DFT results

Task: estimate the r2SCAN+rVV10 result for Bi8 Co1 Rh3 (space group P1, no. 1).
Answer: calculated energy band gap 0.00 eV

Q: What does r2SCANh give for Cr3 Ni2 Te6 (space group P-31m, no. 162)?
A: The calculated energy band gap is 0.00 eV.

Q: What does DFT (r2SCAN) give for Bi2 O3 (space group Pnma, no. 62)?
A: The calculated energy band gap is 1.52 eV.
When Bi2 O3 (α, monoclinic, P21/c) is measured, the band gap is 2.8 eV.

Q: What does r2SCAN+rVV10 give for In1 O5 Ru1 Sr1 (space group P2$_1$2$_1$2$_1$, no. 19)?
A: The calculated energy band gap is 1.29 eV.

Q: What does hybrid DFT (HSE06) give for Cd1 Mg1 Se2 (space group I-42d, no. 122)?
A: The calculated energy band gap is 2.51 eV.

Q: What does DFT (r2SCAN) give for As4 Ba3 Mo2 (space group P-43m, no. 215)?
A: The calculated energy band gap is 0.63 eV.

Q: What does DFT (r2SCAN) give for Al7 C1 (space group P-1, no. 2)?
A: The calculated energy band gap is 0.00 eV.

Task: estimate the hybrid DFT (HSE06) result for B2 Ba1 C2 (space group I4/mcm, no. 140).
Answer: calculated energy band gap 0.41 eV

Task: estimate the hybrid DFT (HSE06) result for H1 N5 O1 Si4 (space group Cm, no. 8).
Answer: calculated energy band gap 6.29 eV

Q: What does DD-r2SCANH with spin-orbit coupling give for MgAl2Se4 (space group R-3m)?
A: The calculated energy band gap is 2.67 eV.

Task: estimate the DFT (r2SCAN) result for Ga3 Nb5 (space group I4/mcm, no. 140).
Answer: calculated energy band gap 0.00 eV
In the lab, it shows a band gap of 0 eV (tetragonal, a metal, no gap).

Task: estimate the hybrid DFT (HSE06) result for In2 Mo1 O5 (space group P2$_1$/c, no. 14).
Answer: calculated energy band gap 0.50 eV